Simulation summary

boron–cadmium neutral-atom pair in isolation, lowest-lying state found, rV(r)/(Z_1Z_2) in atomic units / scalar-relativistic r²SCAN (remark: not checked against measurements) / screening function (0.9 Å apart): 0.0170 / screening function (1 Å apart): 0.0119 / screening function (1.1 Å apart): 0.00854 / screening function (1.2 Å apart): 0.00612 / screening function (1.3 Å apart): 0.00435 / screening function (1.4 Å apart): 0.00304
a Si dangling bond (backed by three Si) near the interface of HfO2 on Si(001), 0.6 Å into the Si from interface 1, the upper (001) face of Si against HfO2, total charge 0, reaction: Si• + H2 → Si-H + H / r²SCAN+rVV10 + transition-state theory with a kT/h prefactor (remark: one path at one site in one model; the released atom ends up bonded, not free; the same calculation in HSE06 missed its lab check) / log10 of the zero-point-corrected forward rate per second (at 125 °C): 1.7 / log10 of the zero-point-corrected forward rate per second (at 400 °C): 6.5 / log10 of the zero-point-corrected reverse rate per second (at 125 °C): 5.6 / log10 of the zero-point-corrected reverse rate per second (at 400 °C): 8.8
first-order saddle point along the gas-phase oxidative-addition pathway from Ru(CH$_{2}$CHCHCH$_{2}$)(CO)$_{2}$ + HCl to RuH(CH$_{2}$CHCHCH$_{2}$)Cl(CO)$_{2}$, singlet PES / ωB97X-D3(BJ) / magnitude of the imaginary frequency: 723 cm-1 / total Hirshfeld charge on the first reactant's atoms: 0.18 e
substitutional F on the O site in amorphous Ga-Zn-O (Ga:Zn = 1:5), charge -1, as a fluoride ion, with two electrons trapped near it, with F bonded to Zn at 2.12 Å, Zn at 2.13 Å, Zn at 2.37 Å, Zn at 2.39 Å / DFT-r2SCAN (remark: a learned potential made the glass; the ion has left its site, so it's more like an interstitial near a neutral vacancy) / highest harmonic wavenumber of the defect's atoms, with the host held: 288 cm-1 / Bader charge of that F: -0.82 e
Lu$_{3}$Ir in Pnma, orthorhombic, r2SCAN-optimized geometry with lattice parameters c < a < b / LAK + Boltzmann transport with a constant mean free path (remark: not checked against measurements) / transverse orbital magnetoresistance Δρ/ρ (averaged over three axes, with field times mean free path at 100 T nm): 4.2 % / transverse orbital magnetoresistance Δρ/ρ (averaged over three axes, with field times mean free path at 1000 T nm): 86 % / longitudinal orbital magnetoresistance Δρ/ρ (averaged over three axes, with field times mean free path at 100 T nm): 1.7 % / longitudinal orbital magnetoresistance Δρ/ρ (averaged over three axes, with field times mean free path at 1000 T nm): 28 %
gaseous Ti(MeCp)F3, name: trifluoro(methylcyclopentadienyl)titanium / binary-encounter-Bethe (BEB) theory on Hartree-Fock orbitals with an ωB97M-V threshold (remark: not checked against measurements; Hartree-Fock's electronic state may differ from DFT's) / total electron-impact ionization cross section at 10 eV: 0.0551 Å² / total electron-impact ionization cross section at 12 eV: 0.524 Å² / total electron-impact ionization cross section at 15 eV: 1.26 Å² / total electron-impact ionization cross section at 20 eV: 3.97 Å² / total electron-impact ionization cross section at 30 eV: 9.46 Å² / total electron-impact ionization cross section at 50 eV: 14.9 Å²
CH$_{3}$CHCH$_{3}$/CoSi(100) with mixed Co/Si termination / rev-vdW-DF2 / net Bader charge on the adsorbate: -0.60 e / work function change on adsorption (one adsorbate per 1.17 nm²): -0.31 eV / highest harmonic wavenumber of the adsorbate: 3004 cm-1
Al(CH2CHCH2)(C2H5)2 adsorbed on Al/Ir-terminated IrAl(110) / RPBE//rev-vdW-DF2 (remark: the same calculation in rev-vdW-DF2 missed its lab check on binding energies) / harmonic free energy of adsorption at 10 Pa (200 °C): 0.47 eV / harmonic free energy of adsorption at 10 Pa (300 °C): 0.80 eV / harmonic free energy of adsorption at 10 Pa (400 °C): 1.12 eV
the gas-phase dissociation AlH2(NMe3) → AlH(NMe3) + H / CCSD(T)//ωB97X-D3(BJ) (remark: not checked against measurements) / bond dissociation energy at 0 K: 2.53 eV
Mo(110) with half a monolayer of O adsorbed at three-fold hollows in a (2×1) pattern, C atom (in C3H9Si; bonded to 3 H and Si; one of 3 alike) of reacted SiMe3Cl (split into C3H9Si (on O) and Cl (on Mo)), θ = 0.89 nm⁻² / r²SCAN ΔSCF on r²SCAN+rVV10 geometries (remark: not checked against measurements; other products may be lower) / core-level C 1s binding-energy shift (relative to C bonded to 3 H and Si in gaseous SiMe3Cl, after adding the adsorbate-free surface's work function): -1.03 eV / initial-state part of the C 1s shift (relative to C bonded to 3 H and Si in gaseous SiMe3Cl, after adding the adsorbate-free surface's work function): 0.64 eV / final-state (screening) part of the C 1s shift (relative to C bonded to 3 H and Si in gaseous SiMe3Cl, after adding the adsorbate-free surface's work function): -1.67 eV
β-Si$_{3}$N$_{4}$(0001) (NH$_{2}$: 6.0 nm⁻², NH: 6.0 nm⁻²), band of the rock of NH2 bonded to Si (2 modes per cell) at the reacting site before the step N-H* + SiMe2(NMe2)2 → N-SiMe(NMe2)2* + CH4, cell covering 1.5 square nanometres / r²SCAN+rVV10 (remark: such values missed their lab check in r2SCAN+rVV10; less sure, as it couples to atoms that were held) / harmonic wavenumber (intensity-weighted mean): 882 cm-1 / harmonic wavenumber with D in place of H: 708 cm-1
InGaZnO$_{4}$ (amorphous, quench rate = 3 K/ps), O atom (bonded to 2 In, 1 Ga and 1 Zn at 1.85 to 2.29 Å), defect-free, melt-quenched sample 2 / HSE06 on r²SCAN geometries (remark: such values missed their lab check; a learned potential made the glass) / quadrupole coupling C_Q of ¹⁷O: 4.62 MHz
F⁻ formation from gaseous Ta(SiH$_{3}$)F$_{4}$ by electron-induced ion-pair dissociation, leaving Ta(SiH$_{3}$)F$_{3}$⁺ / PBE0-D3(BJ)//ωB97X-D3(BJ) (remark: not checked against measurements) / thermochemical threshold energy at 0 K: 9.86 eV
BaZn5 in Cmcm, r2SCAN structure, axes c < b < a / r²SCAN + Boltzmann transport with a constant mean free path (remark: this method missed its lab check) / apparent carrier density from the size of the mean Hall coefficient at 295 K: 1.50 ×10²² cm⁻³ / Hall mobility at 295 K per nm of mean free path: 2.15 cm²/(V s)
clean Ru(0001) surface, reaction Hf(OiPr)4 → C12H27HfO4* + H* (by C-H scission; Hf(OiPr)4 = tetraisopropoxohafnium), surface cell area 1.57 nm², p = 10 Pa / transition-state theory on r²SCAN+rVV10 (remark: this method missed its lab check on sticking probabilities; assumes that the H is carried off; with estimated vibrations) / log10 of the net rate per site in s⁻¹, ignoring competing reactions (150 °C): 4.1 / log10 of the net rate per site in s⁻¹, ignoring competing reactions (250 °C): 4.1 / log10 of the net rate per site in s⁻¹, ignoring competing reactions (350 °C): 4.0 / log10 of the net rate per site in s⁻¹, ignoring competing reactions (450 °C): 4.0
gas-phase dissociative electron attachment e⁻ + WF5(SMe) → WF5⁻ + SMe / B2GP-PLYP-D3(BJ)//ωB97X-D3(BJ) (remark: not checked against measurements) / thermochemical threshold energy at 0 K: 0.22 eV